First-principles data

We ran transition-state theory on HSE06-D3(BJ)//r²SCAN+rVV10 on the reaction O-H* + Hf(MeCp)2Me(OMe) → O-Hf(MeCp)2(OMe)* + CH4 (Hf(MeCp)2Me(OMe) = methoxo(methyl)bis(methylcyclopentadienyl)hafnium) at a full inhibitor layer of trimethoxy(propyl)silane (bound by Si(nPr)(OMe)3 + H* → SiC5H13O2* + CH4O; 2.8 per nm²), less one molecule per cell, on amorphous SiO2 with 4.1×10¹⁴ OH/cm² (in-plane cell area 1.45 nm², pressure of the gas 10 Pa) (remark: not checked against measurements; a spectator ligand has slipped on or left its metal; an unconfirmed saddle; one patch of a glass that a learned potential made; the separated products may be too high; the slab has a lower form; with estimated vibrations) and found that its log10 of the net turnover frequency in s⁻¹ at 150 °C, neglecting competing reactions is -7.5, its log10 of the net turnover frequency in s⁻¹ at 250 °C, neglecting competing reactions is -6.6 and its log10 of the net turnover frequency in s⁻¹ at 350 °C, neglecting competing reactions is -6.0.
We ran transition-state theory on optB88-vdW//r²SCAN+rVV10 on the reaction [CH3O3S]* + Hf(NMe2)4 → NMe2* + [CH3O3S]Hf(NMe2)3* (Hf(NMe2)4 = tetrakis(dimethylamido)hafnium) at a full inhibitor layer of methanesulfonic acid (bound by MeSO3H → CH3SO3* + ½ H2; 6.1 per nm²), less one molecule per cell, on pristine W(110) (in-plane cell area 1.48 nm², pressure of the gas 10 Pa) (remark: not checked against measurements; a lower path may exist; an unconfirmed saddle; its electronic state is in doubt; the product can fall back, so it assumes a further step that takes 1 s; with estimated vibrations) and found that its log10 of the net turnover frequency in s⁻¹ at 150 °C, neglecting competing reactions is -25.3, its log10 of the net turnover frequency in s⁻¹ at 250 °C, neglecting competing reactions is -24.2 and its log10 of the net turnover frequency in s⁻¹ at 350 °C, neglecting competing reactions is -23.5.
When interstitial H near the Si(001)/Si4O5N2 interface (0.5 Å into the Si from interface 2, bonded to 1 N at charge +1, bonded to 1 Si at charge -1, Fermi level at the VBM of Si, against H2 molecules) is calculated with HISS (remark: one site in one model; its depth differs with its charge; not checked against measurements), the defect formation energy in charge state +1 is -0.45 eV.
We ran r²SCAN with semicore states on an O atom (bonded to 1 Ga and 2 Zn at 1.84 to 2.00 Å) in amorphous In-Ga-Zn oxide (In:Ga:Zn = 3:1:2) (defect-free, quenched sample 7) (remark: such values missed their lab check; a learned potential made the glass) and found that its C_Q(¹⁷O) is 4.04 MHz.
We ran RPBE//r²SCAN+rVV10 on the reaction GeH3CH3(g) → GeH2CH3* + H* (dissociative adsorption) at neighbouring atoms of two dimers in one row (bare Si and bare Si) on 2×1 reconstruction of the clean Si(001) surface (A = 2.36 nm² per surface cell) (remark: not checked against measurements) and found that its pre-reaction adsorption energy, negative when bound is -0.08 eV and its reaction energy ΔE, separated reactants → product, at the most favorable site found is -1.32 eV.
When Cl substituting for Al at the coincidence interface of NiAl(110) with Si-terminated 3C-SiC(111) (one solute atom per 1.16 nm², matched at 10:14 surface cells, rotated by 10.9°, SiC strained by 1.4% and -0.6%) is calculated with RPBE (remark: not checked against measurements; an idealized interface, with no sites tried inside the SiC), the E_seg at the most stable segregation site, relative to a substitutional site in bulk NiAl (negative if bound) is -2.51 eV.
We ran HSE06 ΔSCF on r²SCAN geometries on C at the O position (C_O) in baddeleyite-type HfO2 (charge +4, on the O site with 3 Hf at 2.04 to 2.14 Å, atom: Hf with 6 O at 2.07 to 2.22 Å and 1 C at 2.38 Å, 2.2 Å from the defect) (remark: such values missed their lab check, which had only other elements; the frozen core may make Hf's shifts 10 to 20% too large) and found that its ΔBE(Hf 4f) vs. defect-free bulk is 0.69 eV.
We ran r²SCAN with half a core hole on an O atom (of a hydroxyl; neighbours In at 2.23 Å (which has 6 O), In at 2.28 Å (6 O), In at 2.29 Å (6 O); H at 0.986 Å; 0.99 Å from the defect) at interstitial H (charge +1; as a hydroxyl; nearest metals In at 2.9 Å, In at 2.9 Å, In at 2.9 Å, In at 3.1 Å and In at 3.1 Å) in amorphous In2O3 (remark: such values missed their lab check; a learned potential made the glass) and found that its chemical shift of the O K absorption edge onset vs. the same atom with the defect absent is 2.62 eV and its O K-edge NEXAFS centroid shift referenced to the same atom without the defect is 1.70 eV.
We ran r²SCAN+rVV10//PBE0-D3(BJ) on the gas-phase reaction Al(C2H5)2(acac) → Al(CH3C(O)CHC(CH2)O)(C2H5) + C2H6 (acac: acetylacetonate) (remark: the same calculation in ωB97M-V missed its lab check on main-group barriers) and found that its ΔH‡_298 (single step) is 204.2 kJ mol⁻¹.
We ran r²SCAN+rVV10 on wurtzite AlN with 12.5% Ca and 12.5% Ge on the cation sublattice (zero stress, one Al36Ca6Ge6N48 SQS supercell, coherent switching path through the planar layered-hexagonal structure) and found that its VTS per cation is 21.16 Å3, its axial ratio c/a of the saddle-point configuration is 1.273 and its calculated band gap (at the transition state) is 2.07 eV.
When NbOI2-structured monolayer NbOCl2 (at -2% strain along the halogen-bridged axis with the other axis held, relaxed from a polar start) is calculated with HSE06 on r²SCAN+rVV10 geometries (remark: not checked against measurements), the calculated band gap is 1.84 eV.
When MoOCl4(a) → MoOCl3(a) + Cl(a) on Si-terminated t-MoSi2(112) predosed to a coverage of 12.1 O atoms/nm² (in-plane cell area 1.24 nm²) is calculated with harmonic transition-state theory on rev-vdW-DF2 (remark: this method missed its lab check on clean surfaces' barriers; the surface itself rearranges; an adsorbed state may be short-lived; it may split as it lands; the layer has a lower arrangement that the search missed; may include a further rebuilding of the surface), the log10 of the forward rate coefficient in s⁻¹ at 200 °C is 9.3, the log10 of the forward rate coefficient in s⁻¹ at 300 °C is 10.3 and the log10 of the forward rate coefficient in s⁻¹ at 400 °C is 11.0.
We ran ωB97X-D3(BJ) on gaseous SnMe2(OH)⁻ (singlet, anion of: hydroxodimethyltin) and found that its E_ZPE is 2.238 eV.
When V_O near the a-HfO2/a-InGaZnO4 interface (site in the amorphous InGaZnO4 film, 2.4 Å off interface 1, bonds to 1 gallium, 2 indium and 1 zinc) is calculated with TASK (remark: one site in one model; a metastable level in HSE06; the glass itself may hold the carrier; includes a wider rearrangement of the stack; the same calculation in HSE06 missed its lab check), the thermodynamic transition level ε(+1/0) relative to the valence band maximum of amorphous InGaZnO4 is 1.57 eV.
When dissociative electron attachment to gas-phase CH2(SiCl3)2 yielding SiCl3CHSiCl3⁻ + H (parent molecule: bis(trichlorosilyl)methane) is calculated with CCSD(T)//ωB97X-D3(BJ) (remark: not checked against measurements), the thermochemical reaction threshold ΔE(0 K) is 0.78 eV.
When wurtzite AlN with Ca on 12.5% of the cation sites and Si on 12.5% of the cation sites (stress-free, one quasi-random Al36Ca6Si6N48 cell) is calculated with HSE06 (remark: the same calculation in r2SCAN+rVV10 missed its lab check), the thickness coupling coefficient kt² is 6.7 %.
We ran r²SCAN+rVV10 with PBEsol's Born charges and ε∞ on perovskite SrTiO3 with 1 Sr replaced by La and 1 Ti by Al in a supercell of 4 formula units (lowest arrangement found, (001) film clamped to the lattice of SrMoO3, space group P1, pseudocubic axes a ≤ b, single domain at 0 K and fixed strain) (remark: this method missed its lab check; for one orientation of the dopants; the cell is polar, so this may be a frozen ferroelectric's response; omits the quantum motion that keeps real SrTiO3 non-polar) and found that its smallest eigenvalue of the static dielectric tensor is 47.1, its intermediate principal static dielectric constant is 110 and its largest principal zero-frequency dielectric constant is 117.
We ran r²SCAN+rVV10 on the band of the skeletal bend at N bonded to two C and Hf (mixed with the skeletal bend at Hf bonded to Ge and three N; N-C stretch of CH3 bonded to N; the highest in wavenumber of 3 such; one mode per cell) at the reacting site after the step Ge-H* + Hf(NEtMe)4 → Ge-Hf(NEtMe)3* + HNEtMe on H-passivated Ge(100)-2×1 surface made up of H–Ge–Ge–H dimers (in-plane cell area of 1.3 nm²) (remark: the product may have lower forms) and found that its band composition (share of the assigned motion) is 16 %.
When the reaction Pt(MeCp)(CH3)3* + O* → Pt(MeCp)(CH2)(CH3)2* + OH* on Pt(111) is calculated with optB88-vdW//rev-vdW-DF2 (remark: this method puts whole depositions too far uphill), the ΔE of reaction with adsorbates at infinite separation is -1.41 eV.
When the ligand transfer F* + SiHCl(CH3)2 → Cl* + SiHF(CH3)2, which hands Cl to a top Ga atom (originally bonded to 5 F) on GaF3(01-12) at its fivefold site (surface area of 2.01 nm² per cell) is calculated with RPBE//r²SCAN+rVV10 (remark: not checked against measurements), the binding energy of the reactant on the surface before reaction (negative if bound) is -0.04 eV and the energy of the adsorbed products relative to the separated reactants, before desorption is -0.03 eV.
We ran ωB97X-D3(BJ) on gaseous MoFCl3⁻ (quartet, anion of: trichlorofluoromolybdenum) and found that its r(Mo-F) is 1.892 Å, its minimum Mo–Cl distance between central atom and ligand is 2.309 Å, its maximum Mo–Cl distance (central atom to ligand) is 2.387 Å, its smallest ∠(Cl–Mo–Cl) is 99 °, its max. bond angle Cl-Mo-Cl is 146 ° and its Cl-Mo-F bond angle (min.) is 97 °.
We ran HISS on interstitial Mn in zinc-blende SiGe (F-43m) (an ordered alloy, net spin 4 μB at charge +1 and 3 μB at charge 0) (remark: the spin is unsure; one charge would lose its carrier to a band; the carrier changes its orbital on the way; from an extrapolated curve; such barriers missed their lab check, and real ones can be far lower) and found that its classical thermal barrier for electron capture from the 1D configuration-coordinate model, starting charge state +1 is 0.03 eV and its Marcus-theory energy barrier to electron capture, initial charge +1 is 0.03 eV.
When HF adsorbate on non-crystalline InGaZnO4 with an areal density of 6.9 OH groups per nm² (coverage 0.86 per nm², reacted: split into F (on Ga) and H (on O), 1 F-H bond opened) is calculated with ωB97M-V//r²SCAN+rVV10 (remark: not checked against measurements; one small patch, and a learned potential made the glass; the surface is metastable, as it has a lower form; other products may be lower), the energy of reactive adsorption from the gas phase, negative for exothermic adsorption is -1.66 eV.
When *CH3C(O)NCH + *O → *CH3C(O)NC + *OH on Co(0001) is calculated with rev-vdW-DF2 (remark: a lower path, on which other bonds change too, may exist), the C–H distance in the transition state, breaking bond is 1.44 Å, the H···O distance in the TS geometry (bond making) is 1.27 Å, the rigid-slab imaginary frequency at the first-order saddle point, given as a positive number is 1644 1/cm, the net QTAIM charge on the adsorbate in the transition state is -1.55 e and the ΔE_ZPE‡ for the forward reaction is -0.16 eV.